Calculated properties

At the PBEsol ΔSCF on r2SCAN+rVV10 geometries level, a surface Ti atom (bonded to 5 N, and to Si of the adsorbate; 0.1 Å below the adsorbate-free surface's top heavy atom; one of 2 alike) beside the adsorbed product of the step SiCl3* → SiCl2* + Cl* (earlier: Si2Cl6 dissociates at its bond to SiCl3; SiCl3 = trichlorosilyl) on clean TiN(100) surface (adsorbate coverage of 0.86 per nm²) (remark: its lab check passed, but had no case like this; the program warned about the relaxation's electronic state; the product may have lower forms) shows a core-level Ti 2p3/2 binding-energy shift (relative to the substrate's own line) of -0.12 eV.